DFT results

At the optB88-vdW//rev-vdW-DF2 level, an adlayer of NO on Si-terminated NiSi2(111) (1.15 nm² cell) (remark: not checked against measurements; the surface itself rearranges) shows a mean adsorption energy (per adsorbate, negative for favorable adsorption) at a surface density of 0.9 nm⁻² of -1.77 eV, a mean adsorption energy (per adsorbate, negative for favorable adsorption) at a surface density of 10.4 nm⁻² of -2.09 eV and a mean adsorption energy (per adsorbate, negative for favorable adsorption) at a surface density of 13.0 nm⁻² of -1.72 eV. According to LAK on r2SCAN geometries, a Ga atom (bonded to 5 O; 3.82 Å from the defect) at an O vacancy holding one H (charge +1; as H on metal; the missing O was bonded to 3 In and 1 Zn; nearest metals Zn at 2.0 Å, In at 2.2 Å, In at 2.5 Å, In at 2.5 Å and In at 3.6 Å) in amorphous In-Ga-Zn-O (In:Ga:Zn = 3:1:2) (remark: such values missed their lab check; a learned potential made the glass) has a ⁷¹Ga C_Q of -13.7 MHz. At the ωB97X-D3(BJ) level, the product complex of the gas-phase ligand exchange Ir(acac)(cod) + BH3 → IrH(cod) + BH2OC(CH3)(CHC(CH3)(O)) (singlet; acac: acetylacetonate, cod: 1,5-cyclooctadiene) shows a relative entropy at 298 K and 1 bar (vs. separated reactants) of -188.9 J/(mol K), an Ir–B distance for the extra bond between the two reactants of 2.65 angstrom, a Mayer bond order (MBO) of the additional Ir–B bond linking the reactants of 0.17, an Ir–H distance for the extra bond between the two reactants of 1.70 angstrom, a Mayer bond order (MBO) of the additional Ir–H bond linking the reactants of 0.48 and a Hirshfeld fragment charge (first reactant) of 0.03 e. At the ωB97M-V//r2SCAN+rVV10 level, the etch step (*Si)SiF3 + HCl(g) → *SiH + SiClF3(g) (HCl breaking the last Si-Si back bond; once the site has reacted with 2 HF) on Si(100)-(2×1) surface with every surface dimer terminated by one H per atom (periodic surface cell, 1.18 nm² in area) (remark: not checked against measurements) shows a reactant adsorption energy before reaction (negative means binding) of -0.19 eV and a most favorable ΔEr among the sites examined, with reactants and products both at infinite separation of -0.92 eV. According to r2SCAN+rVV10, the band of the O-H stretch of weakly hydrogen-bonded OH bonded to Si (the higher in wavenumber of 2 such; 2 modes per cell) at the reacting site after the step O-H* + HfCl4 → O-HfCl3* + HCl on α-cristobalite SiO2(101) with 4.9 single silanols per nm² (1.6 nm² cell) (remark: such values missed their lab check in r2SCAN+rVV10; the product may have lower forms) has an intensity-weighted average harmonic wavenumber of 3780 1/cm and a harmonic frequency with H replaced by D of 2754 1/cm. According to ωB97M-V/SMD//B3LYP-D4, Zr–O bond cleavage in Zr(OH)3-OZr(OH)3 (a cluster model of ZrO2) by HF together with H3O⁺ in aqueous solution (3 additional explicit water molecules, 1 M preassociated etchant, incoming ligand binds to the metal first) (remark: this method missed its lab check; the metal has fewer neighbors than in many solids, so may react far more easily than its film; the metal may hold too few waters; ωB97M-V's barriers on metals are below measured ones; forms with a further bridge, which can be much lower, were left out) has a ΔG‡ at 25 °C (maximum rise in G from the reactants or any prior minimum) of 50.0 kJ mol⁻¹ and a log10(k_Eyring/s⁻¹) per bond at 25 °C with 1 mol/L pre-associated etchant of 4.0. At the RPBE level, Ta at the Σ9 (114)[1-10] symmetric tilt grain boundary in bcc Mo (one solute atom per 0.84 nm²) (remark: only its sign in r2SCAN was checked against measurements) shows a solute-induced change in the work of separation per solute atom in the Rice-Wang model, solute staying where cleavage leaves it (negative = embrittling) of 0.50 eV. At the PBE0-D3(BJ)//ωB97X-D3(BJ) level, gaseous GaF3(SMe2) (name: (dimethyl sulfide)trifluorogallium) (remark: not checked against measurements) shows a VIE of 10.87 eV, an adiabatic ionization potential (cation consists of loosely bound fragments) of 9.48 eV, an adiabatic EA (anion relaxes to weakly associated fragments) of 1.09 eV and a vertical detachment energy of the anion (weakly bound fragments) of 4.73 eV. At the ωB97M-V//ωB97X-D3(BJ) level, the polar dissociation of an isolated BH(AsH3) molecule to B(AsH3)⁺ and H⁻ by electron impact (remark: not checked against measurements; a ground state's spin is unsure; a species has a lower, rearranged form; the neutral has a lower form) shows a thermochemical threshold at 0 K of 9.39 eV. According to transition-state theory on rev-vdW-DF2//r2SCAN+rVV10, the reaction CF3C2H4SH → C3H4F3S* + H* (by C-H scission) on clean W(110) (10 Pa gas pressure, 1.13 nm² cell) (remark: this method missed its lab check on sticking probabilities; with estimated vibrations) has a log10 of the net rate per site in s⁻¹ at 150 °C, for this reaction in the absence of competing ones of 4.3, a log10 of the net rate per site in s⁻¹ at 250 °C, for this reaction in the absence of competing ones of 4.3, a log10 of the net rate per site in s⁻¹ at 350 °C, for this reaction in the absence of competing ones of 4.3 and a log10 of the net rate per site in s⁻¹ at 450 °C, for this reaction in the absence of competing ones of 4.2. At the r2SCAN+rVV10 level, the reaction Ru(tmm)(CO)3 → Ru(tmm)(CO)2* + CO (Ru(tmm)(CO)3 = tricarbonyl(trimethylenemethane)ruthenium) at a full inhibitor layer of acetic acid (bound by AcOH + NH2* → C2H3O2* + NH3; 4.3 per nm²), less one molecule per cell, on amorphous Si3N4 with 4.3 NH2 and 4.3 NH per nm² (1.16 nm² cell) (remark: one patch of a glass that a learned potential made; the slab has a lower form) shows a reacting Ru-N distance at the transition state of 2.90 angstrom and a reacting Ru-C distance at the transition state of 2.68 angstrom. According to PBE0-D3(BJ)/SMD//B3LYP-D4 with 12 explicit outer waters, the reaction [SnF5(OH)]²⁻ + HF ⇌ [SnF6]²⁻ + H2O in aqueous solution (remark: not checked against measurements, and ωB97M-V/SMD's mean absolute error on binding constants is 1.8 log units) has a logarithm of the equilibrium constant (log_10 K) at 25 °C of 1.9.